ordered Sn1.5Ge3.5C3 (space group R3m); MACE-MPA-0 (machine-learned potential); shear modulus (Hill average) 18.77 GPa; Young's modulus (Hill average) 52.75 GPa; elastic constant C11 161.4 GPa; elastic constant C12 70.06 GPa; elastic constant C13 63.72 GPa; elastic constant C33 124.9 GPa
AlLa4SbSe2 (space group P2/m); PBEsol; lowest optical phonon at the zone centre (negative if imaginary) 64.82 cm⁻¹
C10H10Fe (space group P21/c), external pressure of 4 GPa; r2SCAN+D3(BJ); volume 7.4 Å³/atom
VMn2GaO6 (space group R3), +0.8% biaxial strain in the (0001) plane; r2SCAN; lattice constant a 5.102 Å; lattice constant c 13.56 Å; density 5.319 g/cm³; mean distance to the nearest neighbour 1.937 Å; shortest distance from O to its first shell of neighbours 1.903 Å; longest distance from O to its first shell of neighbours 2.141 Å